Formula & Case & Functional & Remark & Length of the new Ga-F bond in the product [Å] \\
\hline
GaN(0001) with three F for every four top Ga atoms & etch step *GaF + HF(g) → *GaF-F + H (on 1 N) (HF splitting its H-F bond), at a site where one Ga atom starts bonded to F at 1.77, N at 1.95, N at 1.97, N at 1.97 Å, 1.05 nm² cell & r²SCAN+rVV10 & the polar slab has an unscreened field & 1.78 \\